Calculated properties

* fcc Cu(111) / Si-terminated fluorite CoSi2(111) junction, stack order bottom → top, 7:3 coincidence-lattice match, strained by at most 1.4%, twist angle 11° between consecutive crystals' close-packed rows: r2SCAN meta-GGA (remark: an idealized interface) net Bader charge per area of the lower Cu -0.5 e/nm², net Bader charge per area of the upper CoSi2 0.5 e/nm²